DFT results

Task: estimate the DFT-PBEsol result for Cd$_3$MgSe$_4$ (cadmium magnesium selenide) (R3m).
Answer: Debye temperature from elastic constants 192.1 K